Simulation summary

| crystal | space group | system | theory | result |
|---|---|---|---|---|
| Ba₂CoReO₆ | I4/mmm, No. 139 | on the lattice of Sr2CoReO6 | PBE | ⟨dNN⟩ 2.101 Å; Ba-site bond length averaged over the 12 nearest neighbours 2.806 Å |
| IrPt | Cmmm | - | r²SCAN | density of states within about 0.2 eV of the Fermi energy 1.130 states/eV per atom; average band velocity magnitude at EF 5.963 10⁵ m/s |
| WMo₃ | P2/m, No. 10 | +1.5% uniaxial strain along [100] | EAM (force field) | atomic volume 15.8 Å³/atom |
| IrV₃O₆ | R3m, No. 160 | +1.5% biaxial strain in the (0001) plane | PET-OMAD-S (machine-learned potential) | atomic volume 19.6 Å³/atom |